DFT results

ScHf₆Pt₇Ge₇ (R3, No. 146) / DFT (r2SCAN) / E_form: -0.84 eV/atom
RbLi3Sc2Sb2Te2 (R3m) / r2SCAN+rVV10 / cell volume per atom: 25.4 Å3/atom
Mg8MoCd7Sn16As32 (P-4), (110) surface / r2SCAN+rVV10 (remark: may be polar) / E_surf: 0.80 J m-2
MnFeCrO₄ (Imma, No. 74) / r2SCAN+U / E_form: -2.08 eV/atom
Sc₂InGa₂ (P4/mbm, No. 127) / DFT (r2SCAN) / bulk modulus B: 84 GPa
Zr4Si5Se (Cmcm) / DFT (r2SCAN) / cell volume per atom: 17.7 Å3/atom
RaSnO₃ (Pm3̄m, No. 221) / hybrid DFT (HSE06) / theoretical smallest direct gap: 2.22 eV
LaTa₆Mo₂C₈ (P1̄, No. 2) / DFT (r2SCAN) / cell volume per atom: 14.4 Å3/atom
Na2Cu(SO4)2 (C2/m) / r2SCAN+U+rVV10 / cell volume per atom: 12.6 Å3/atom
Ti5Ru8Ge3 (Pm-3m) / DFT (r2SCAN) / G-modulus: 133 GPa / tensile modulus: 337 GPa
NiMnAl₂O₆ (R3, No. 146) / r2SCAN+U / ρ_calc: 4.89 g/cm³ / energy above the lowest-energy combination of other phases: 28 meV atom⁻¹
FeCoGa₂ (P4/mmm, No. 123) / DFT (r2SCAN) / ρ_calc: 8.75 g/cm³ / energy above the lowest-energy combination of other phases: 128 meV atom⁻¹ / cohesive energy Ec: 3.83 eV/atom / N(EF): 0.34 per eV per atom
aluminium monotelluride (AlTe) (C2/m, No. 12) / r2SCAN+rVV10 / cell volume per atom: 31.6 Å3/atom
silicon monoselenide (SiSe) (Cmcm, No. 63) / hybrid DFT (HSE06) / theoretical band gap: 1.12 eV
Bi₄Se₂S (R3̄m, No. 166) / r2SCAN+D4 / ρ_calc: 8.05 g/cm³ / energy above the lowest-energy combination of other phases: 12 meV atom⁻¹ / N(EF): 0.08 per eV per atom [measured: density 8.12 g/cm³ (laitakarite)]
InGaO₃ II / DFT-LDA / bulk modulus B: 203 GPa
NaIn₂AlF₆ (Fm3̄m, No. 225) / DFT (r2SCAN) / total magnetic moment per atom: 0.00 Bohr magnetons per atom
InTaSe3 (Pnma) / DFT (r2SCAN) / total magnetic moment per atom: 0.00 Bohr magnetons per atom
TaWN₂ (P6̄m2, No. 187) / DFT (r2SCAN) / ρ_calc: 15.58 g/cm³ / energy above the lowest-energy combination of other phases: 209 meV atom⁻¹ / cohesive energy Ec: 7.10 eV/atom / N(EF): 0.41 per eV per atom
Yb4Mg2Sb2S3 (P-3m1) / r2SCAN+rVV10 / G-modulus: 39 GPa / tensile modulus: 94 GPa
Ti2TcFe (P4/mmm), (102) surface / DFT (r2SCAN) / vacuum work function: 4.51 eV
PdSi₂ (Fm3̄m, No. 225) / DFT (r2SCAN) / ρ_calc: 5.63 g/cm³ / energy above the lowest-energy combination of other phases: 196 meV atom⁻¹ / cohesive energy Ec: 4.62 eV/atom / N(EF): 0.28 per eV per atom
Zn2OH(OH) (Pmn21), neutral Zn vacancy, Zn-rich / r2SCANh / formation energy: 0.13 eV
Tl₃Ta₂₄S₁₆ (P2, No. 3) / DFT (r2SCAN) / cell volume per atom: 19.9 Å3/atom
Ba3YIn2O4 (P4/nmm) / a learned potential, harmonic, on a structure that the potential relaxed and DFT didn't / lowest Γ-point optical phonon frequency from a machine-learned potential (negative if imaginary): -103 1/cm / highest Γ-point phonon frequency without LO-TO splitting (machine-learning potential): 615 1/cm / lowest phonon frequency at cell-doubling wavevectors from a machine-learning potential (negative if imaginary): -108 1/cm / MLIP minimum phonon frequency ω_min (negative if imaginary, otherwise 0): -108 1/cm / maximum phonon frequency (machine-learning potential): 706 1/cm
RbTi3N4 (R-3m) / DFT (r2SCAN) / total magnetic moment per atom: 0.00 Bohr magnetons per atom
Fe3Te4 (R-3) / DFT (r2SCAN) / ρ_calc: 6.88 g/cm³ / energy above the lowest-energy combination of other phases: 74 meV atom⁻¹ / cohesive energy Ec: 3.33 eV/atom / N(EF): 0.41 per eV per atom
Be₈Se₉ (C2/c, No. 15) / r2SCAN+rVV10 / total magnetic moment per atom: 0.00 Bohr magnetons per atom
Pd₃Cu₂₂Ag₂Au₉ (C2/m, No. 12) / DFT (r2SCAN) / cell volume per atom: 13.7 Å3/atom
(11̄0) Mg₅Zn₁₁O(OH)₁₅F₁₅ surface (P1, No. 1) / DFT (r2SCAN) / E_surf: 0.60 J m-2
KCuP2S6 (I4/mcm) / DFT (r2SCAN) / E_form: -0.51 eV/atom
Ni₂Zn₂Ge (P3̄m1, No. 164) / DFT (r2SCAN) / theoretical band gap: 0.00 eV